DFT results

crystal & system & method & remark & result \\
\hline
OH adsorbed on the Rh(211) surface with 1.7 preadsorbed Cp ligands per nm² & 1.78 nm² cell & optB88-vdW//rev-vdW-DF2 & the same calculation in rev-vdW-DF2 missed its lab check on clean surfaces; the search may have missed a lower arrangement of the layer & formation energy (against H2O(g) and H2(g)) -0.59 eV \\
Al(CH3)2 adsorbed on Al-terminated RuAl(100) precovered with 1.9 dmbd per nm² & 1.61 nm² cell, dmbd: 2,3-dimethylbutadiene & RPBE//rev-vdW-DF2 & the same calculation in rev-vdW-DF2 missed its lab check on clean surfaces; the program warned about an electronic state & formation energy (against Al(s), CH4(g) and H2(g)) 1.74 eV \\
near-interfacial H_i defect in the SiO2-on-4H-SiC(1-100) structure & 1.7 Å into the amorphous SiO2 from interface 1, bonded to 1 O at charge +1, bonded to 1 O at charge -1, Fermi level at the VBM of 4H-SiC, against H2 molecules & r2SCAN meta-GGA & one site in one model; not checked against measurements & formation energy (charge +1) -0.51 eV \\
H interstitial near the amorphous Al2O3/amorphous Si3N4 interface & 3.8 Å into the amorphous Si3N4 from interface 2, bonded to 1 N at charge +1, bonded to 1 Si at charge -1, Fermi level at the VBM of amorphous Si3N4, against H2 molecules & HSE06 hybrid DFT & one site in one model; not converged with the cell's size; its depth differs with its charge; not checked against measurements & formation energy (charge -1) 1.95 eV \\
Ir(cyclo[C(CHCH3)CHCHCHCH]) adsorbed on Ir(111) precovered with 3.9 N per nm² & 1.03 nm² cell & RPBE//rev-vdW-DF2 & the same calculation in rev-vdW-DF2 missed its lab check on clean surfaces & formation energy (against Ir(s), CH4(g) and H2(g)) 9.16 eV; change in adsorption energy from the clean surface (positive if weaker) 0.57 eV \\
SiHCl2* on CsCl-structured RuSi(110), Ru/Si-terminated, precovered with 12.3 O nm⁻² & 0.97 nm² cell & RPBE//rev-vdW-DF2 & the same calculation in rev-vdW-DF2 missed its lab check on clean surfaces; the surface itself rearranges; the layer rearranges into a lower form than its reference; the search may have missed a lower arrangement of the layer; may include a further rebuilding of the surface & formation energy (against HCl(g), SiH4(g) and H2(g)) -0.53 eV; change in adsorption energy from the clean surface (positive if weaker) 1.63 eV \\
CH3CH2C(ads) on HfSi(210) (Si-term., b < c < a) & - & rev-vdW-DF2 & this method missed its lab check & formation energy (against CH4(g) and H2(g)) 2.14 eV \\
O interstitial near the amorphous Al2O3/amorphous InGaZnO4 interface & 4.4 Å into the amorphous InGaZnO4 from interface 1, bonded to 2 O at charge +2, bonded to 2 Ga + 1 Zn at charge -2, Fermi level at the VBM of amorphous InGaZnO4, against O2 molecules & HISS & one site in one model; its depth differs with its charge; not checked against measurements & formation energy (charge +1) -0.70 eV \\
an As vacancy near the interface of Al2O3 on As-terminated GaAs(001) & 0.7 Å into the GaAs from interface 1, the upper As-terminated (001) face of GaAs against Al2O3, at a site bonded to 2 Al + 2 Ga, Fermi level at the VBM of GaAs, against grey As & r2SCAN meta-GGA & one site in one model; includes a wider rearrangement of the stack; the defect moves or rebonds away from this site; not checked against measurements & formation energy (charge -1) 3.07 eV \\
atomic Ir adsorbed on Al/Ir-terminated IrAl(110) precovered with 4.9 AlCl per nm² & 1.02 nm² cell & r2SCAN+rVV10//rev-vdW-DF2 & the same calculation in rev-vdW-DF2 missed its lab check on clean surfaces; the layer rearranges into a higher form than its reference, and a lower one may exist & formation energy (against Ir(s)) -0.21 eV; change in adsorption energy from the clean surface (positive if weaker) -2.03 eV \\
F_O defect in a-Ga-Zn-O (Ga/Zn = 5/1) & at an O site originally bonded to Ga at 1.85 Å, Ga at 1.86 Å, Ga at 1.96 Å, Fermi level at the conduction band minimum, against ½F2 and ½O2 & HSE06 hybrid DFT & a learned potential made the glass; not checked against measurements; one site in one model; may include the glass's own relaxation; includes a lasting rearrangement of the glass & formation energy (charge +1) -0.14 eV \\
H interstitial near the GeO2–Ge(001) interface & 2.5 Å into the Ge from interface 2, bonded to 1 O at charge +1, bonded to 1 Ge at charge -1, Fermi level at the VBM of Ge, against H2 molecules & HSE06 hybrid DFT & one site in one model; includes a wider rearrangement of the stack; not checked against measurements & formation energy (charge 0) 1.51 eV; formation energy (charge -1) 1.66 eV \\
HCOO adsorbed on a (110) molybdenum surface already carrying 2.3 acetylacetonate groups per square nanometer & 1.75 nm² cell, acac: acetylacetonate & rev-vdW-DF2 & this method missed its lab check on clean surfaces; the layer has a lower arrangement that the search missed & formation energy (against H2O(g), CH4(g) and H2(g)) 0.31 eV \\
atomic H adsorbed on Al-terminated Al3Ta(110) precovered with 6.5 I per nm² & 1.4 nm² cell & RPBE//rev-vdW-DF2 & the same calculation in rev-vdW-DF2 missed its lab check on clean surfaces; the surface itself rearranges; the layer rearranges into a lower form than its reference & formation energy (against H2(g)) 0.02 eV; change in adsorption energy from the clean surface (positive if weaker) -0.13 eV \\
interstitial H in amorphous Sn-Zn oxide (Sn:Zn = 1:2) & mean over sites, Fermi level at the conduction band minimum, against ½H2 & HISS & a learned potential made the glass; not checked against measurements; some of its traps are shallow in r2SCAN, and may ionise in a larger cell & formation energy (charge -1) 0.03 eV; formation energy (charge -1, counting only the hydride at -1) 0.64 eV \\
AlH(CH3) on Al/Rh-terminated RhAl(110) in the presence of preadsorbed rhodium (15.8 × 10¹⁴ atoms/cm²) & 1.01 nm² cell & optB88-vdW//rev-vdW-DF2 & the same calculation in rev-vdW-DF2 missed its lab check on clean surfaces; a bond is so stretched that an adsorbate may be little more than its pieces; a pose with a barely broken bond is lower; an adsorbed state may be short-lived & formation energy (against Al(s) and CH4(g)) -1.98 eV; change in adsorption energy from the clean surface (positive if weaker) -0.58 eV \\
SiH2CH3 adsorbed on Si-terminated tetragonal MoSi2(112) precovered with 6.5 CH3 per nm² & 1.24 nm² cell & rev-vdW-DF2 & this method missed its lab check on clean surfaces; the surface itself rearranges; the layer has a lower arrangement that the search missed; may include a further rebuilding of the surface & formation energy (against CH4(g), SiH4(g) and H2(g)) -0.01 eV; change in adsorption energy from the clean surface (positive if weaker) 0.61 eV \\
O vacancy in the interfacial region of orthorhombic Hf0.5Zr0.5O2(100) on amorphous Al2O3 & 5.1 Å into the amorphous Al2O3 from interface 1, at a site bonded to 3 Al, Fermi level at the VBM of orthorhombic Hf0.5Zr0.5O2, against O2 molecules & r2SCAN meta-GGA & one site in one model; a nearby site is lower; a lower state of another sort isn't counted; a lower structure may be missing; not checked against measurements & formation energy (charge +2) -0.44 eV \\
SiH3 adsorbed on Co/Si-terminated CoSi(100) precovered with 3.4 CO per nm² & 1.17 nm² cell & optB88-vdW//rev-vdW-DF2 & the same calculation in rev-vdW-DF2 missed its lab check on clean surfaces & formation energy (against SiH4(g) and H2(g)) -1.15 eV; change in adsorption energy from the clean surface (positive if weaker) -0.12 eV \\
W-on-Hf substitution near the interface between an amorphous HfO2 overlayer and a WSe2 monolayer & 5.9 Å into the amorphous HfO2 from interface 1, at a site bonded to 7 O, Fermi level at the VBM of monolayer WSe2, against bcc W and hcp Hf & HSE06+D3(BJ) & one site in one model; a hybrid's energy for a metal is a doubtful reference; not checked against measurements & formation energy (charge +2) 5.92 eV; formation energy (charge +1) 6.20 eV; formation energy (charge 0) 6.79 eV \\
F interstitial in amorphous In-Ga-Zn-O (In:Ga:Zn = 5:1:6) & at a site where it rests at charge -1 as a fluoride ion, with F bonded to Ga at 2.02 Å, In at 2.33 Å, Zn at 2.45 Å, Fermi level at the conduction band minimum, against ½F2 & r2SCAN meta-GGA & a learned potential made the glass; not checked against measurements; one site in one model; includes a lasting rearrangement of the glass & formation energy (charge -1) -3.16 eV \\
SiH2I adsorbed on Si-terminated CoSi2(111) precovered with 2.7 Me-amd per nm² & 1.49 nm² cell, Me-amd: N,N'-dimethylacetamidinate & r2SCAN+rVV10//rev-vdW-DF2 & the same calculation in rev-vdW-DF2 missed its lab check on clean surfaces; an adsorbed state may be short-lived; the layer has a lower arrangement that the search missed & formation energy (against SiH4(g), HI(g) and H2(g)) -2.04 eV \\
atomic Zr adsorbed on Al-terminated D023-ZrAl3(110) & - & rev-vdW-DF2 & this method missed its lab check & formation energy (against Zr(s)) 0.55 eV \\
NiCl adsorbed on Si-terminated NiSi2(111) precovered with 8.7 Cl per nm² & 1.15 nm² cell & r2SCAN+rVV10//rev-vdW-DF2 & the same calculation in rev-vdW-DF2 missed its lab check on clean surfaces; the surface itself rearranges; the layer rearranges into a higher form than its reference, and a lower one may exist & formation energy (against Ni(s), HCl(g) and H2(g)) 0.28 eV; change in adsorption energy from the clean surface (positive if weaker) 1.69 eV \\
H_i near the HfO2/GaAs(110) interface & 0.0 Å into the GaAs from interface 2, the lower (110) face of GaAs against HfO2, bonded to 1 H at charge +1, bonded to 1 Hf at charge -1, Fermi level at the VBM of GaAs, against H2 molecules & HSE06 hybrid DFT & one site in one model; not checked against measurements & formation energy (charge -1) 1.66 eV \\
near-interface V_Al in a pseudomorphic Al0.25Ga0.75N/GaN(0001) heterostructure & 1.0 Å into the Al0.25Ga0.75N from interface 2, the N face, (000-1), of GaN against Al0.25Ga0.75N, at a site bonded to 4 N, Fermi level at the VBM of GaN, against fcc Al & HISS & one site in one model; a broken-symmetry spin state; a hybrid's energy for a metal is a doubtful reference; not checked against measurements & formation energy (charge +1) 8.67 eV \\
CF adsorbed on Ru(0001) precovered with 3.9 O per nm² & 1.02 nm² cell & rev-vdW-DF2 & this method missed its lab check on clean surfaces & formation energy (against CH4(g), HF(g) and H2(g)) 1.63 eV; change in adsorption energy from the clean surface (positive if weaker) 0.59 eV \\
O interstitial near the amorphous HfO2/amorphous SiO2 interface & 4.0 Å into the amorphous SiO2 from interface 1, bonded to 2 O at charge +2, bonded to 3 Hf at charge -2, Fermi level at the VBM of amorphous HfO2, against O2 molecules & r2SCAN meta-GGA & one site in one model; the defect moves or rebonds away from this site; not converged with the cell's size; its depth differs with its charge; not checked against measurements & formation energy (charge -2) 2.74 eV \\
Rh(Me-amd)(CO) adsorbed on Si-terminated MnP-type RhSi(011) (axes b < a < c) precovered with 15.2 Si per nm² & 1.58 nm² cell, Me-amd: N,N'-dimethylacetamidinate & RPBE//rev-vdW-DF2 & the same calculation in rev-vdW-DF2 missed its lab check on clean surfaces; the surface itself rearranges; an adsorbed state may be short-lived & formation energy (against Rh(s), CH4(g), NH3(g), H2O(g) and H2(g)) 5.42 eV; change in adsorption energy from the clean surface (positive if weaker) -0.76 eV \\
Ti(CH3)2 adsorbed on the (131) surface of C54-phase TiSi2 with mixed Si/Ti termination (lattice parameters a < b < c) & - & optB88-vdW//rev-vdW-DF2 & the same calculation in rev-vdW-DF2 missed its lab check & formation energy (against Ti(s), CH4(g) and H2(g)) -0.85 eV \\
O interstitial near the amorphous Al2O3/amorphous In3GaZn2O8 interface & 5.0 Å into the amorphous Al2O3 from interface 2, bonded to 2 Al + 1 O at charge 0, bonded to 3 Al at charge -2, Fermi level at the VBM of amorphous In3GaZn2O8, against O2 molecules & r2SCAN meta-GGA & one site in one model; not checked against measurements & formation energy (charge 0) 0.96 eV \\
Al(Me-amd)(C2H5) adsorbed on Al/Cu-terminated η2-CuAl(001) (axes b < c < a) & Me-amd: N,N'-dimethylacetamidinate & RPBE//rev-vdW-DF2 & the same calculation in rev-vdW-DF2 missed its lab check & formation energy (against Al(s), CH4(g), NH3(g) and H2(g)) 5.36 eV \\